DFT results

B solute at the Σ9(221)[11̄0] STGB in fcc Rh, 1 solute atom per 0.87 nm² by r²SCAN (remark: not checked against measurements; the host has moments that may be an artifact) → free-surface segregation energy from an interstitial site in bulk Rh (negative if bound) (solute at its most stable site on either fracture surface) -0.62 eV
N at the coincidence interface of Rh(111) with N-terminated WC-type TaN(0001), area per solute 1.00 nm², supercell with 16:13 surface cells, rotation angle 13.9°, in-plane strains in TaN of 1.5% and 1.5% by r²SCAN (remark: not checked against measurements; an idealized interface, with no sites tried inside the TaN; the host has moments that may be an artifact; the fracture surfaces are metastable) → free-surface segregation energy from an interstitial site in bulk Rh (negative if bound) (solute on the Rh fracture surface) -2.24 eV